Computed values

[r2SCAN on r2SCAN+rVV10 geometries] α-cristobalite SiO2(101) with 4.9 Q³ silanols/nm², Cl atom (in Cl3H2NTa; bonded to Ta; accepting an H bond from O; one of 3 alike) of the adsorbed product of the step O-TaCl4* + NH3 → O-TaCl3(NH2)* + HCl (earlier: TaCl5 binds at O-H and loses Cl as HCl), surface coverage 0.61 nm⁻² (remark: the product may have lower forms): Bader charge of Cl (ground state) = -0.61 e, Bader charge of Cl (with the core hole, counting its charge) = 0.07 e, adsorbate's gain of Bader electrons with the core hole (which overstates the charge transfer) = 0.14, range of the initial-state Cl 2p3/2 shifts over the like atoms (highest less lowest) = 0.21 eV
[r2SCAN+rVV10] bare Mo(110), surface Mo atom (bonded to 10 Mo, and to Cl of the adsorbate; level with the adsorbate-free surface's top heavy atom; one of 9 alike) beside reacted GeCl4 (split into Ge (on Mo) and 4 × Cl (on Mo)), coverage 0.89 per nm² (remark: other products may be lower): shortest bond length Mo-Mo = 2.64 Å, longest bond length Mo-Mo = 3.16 Å, bond length Mo-Cl (to the adsorbate) = 2.56 Å
[PBEsol with a finer k-mesh on r2SCAN+rVV10 geometries] shorted MIM capacitor with Pt(110) electrodes and a tetragonal (P42/nmc) HfO2(100) dielectric, 8 cation planes, clamped to the polar-phase lattice, pseudocubic indexing, fourfold axis in-plane along the polar phase's long axis, fcc platinum electrodes lattice-matched to the film, ideally abrupt, monodomain (remark: not checked against measurements; the electrode is strained by up to 6.2%; the film didn't stay uniform, so its phase and any polarization are only the starting ones; an electrode reconstructed; an electrode reconstructed in the reference capacitor): energy relative to the same capacitor with a polar film = 54 meV per formula unit
[r²SCAN] Ga2O3 in the amorphous phase, Ga atom (bonded to 4 O; 2.40 Å from the defect) at an O vacancy holding two H (charge 0; as two H on metals; the missing O was bonded to 3 Ga; nearest metals Ga at 1.7 Å, Ga at 2.1 Å, Ga at 2.9 Å, Ga at 3.2 Å and Ga at 3.5 Å) (remark: such values missed their lab check; a learned potential made the glass): quadrupole coupling C_Q of ⁷¹Ga = -17.7 MHz, field-gradient asymmetry η = 0.70
[LC-ωPBE] near-interfacial In DB backed by one O and two P in the Al2O3/InP(001) heterostructure (In-terminated substrate), 0.5 Å into the InP from interface 1, the upper cation-terminated (001) face of InP against Al2O3, total charge 0, reaction: In• + HCl → In-Cl + H (remark: one path at one site in one model; the released atom ends up bonded, not free; a higher saddle may be missing; not checked against measurements): energy of the transition state relative to the neutral dangling bond alone and HCl in the gas = 0.95 eV
[rev-vdW-DF2] a 3-atom Nb cluster on bare β-Si3N4(0001), lowest form found, unreacted with the surface (remark: the same calculation in r2SCAN+rVV10 missed its lab check; a much lower form may have been missed; the surface is metastable, as it has a lower form): energy per atom relative to the bulk metal = 0.29 eV
[r2SCAN ΔSCF on r2SCAN+rVV10 geometries] hydroxylated monoclinic HfO2(-111), with 2.3 terminal OH and 2.3 bridging OH per nm², surface O atom (bonded to H and Hf, and to Sn of the adsorbate; 0.1 Å above the adsorbate-free surface's top heavy atom) beside intact adsorbed Sn(NMe2)4, coverage 0.76 per nm² (remark: its lab check passed, but had no case like this; at best metastable, as a reacted form is lower): core-level O 1s binding energy (from the vacuum level of the adsorbate-free surface, calibrated to one measured line) = 536.56 eV, core-level O 1s binding-energy shift (relative to the substrate's own line) = 1.36 eV, initial-state part of the O 1s shift (relative to the substrate's own line) = 0.59 eV, final-state (screening) part of the O 1s shift (relative to the substrate's own line) = 0.77 eV
[ωB97M-V/C-PCM//B3LYP-D4] OH⁻ attack on cluster-modeled low-k organosilicate (Si(CH3)F2-OSiH3) in water with Si-O bond rupture, associative pathway, 3 additional explicit waters, etchant concentration 1 mol/L (remark: this method missed its lab check; the change with temperature is unreliable): log10 of the Eyring rate per bond in s⁻¹ (80 °C, 1 mol/L of etchant) = 4.7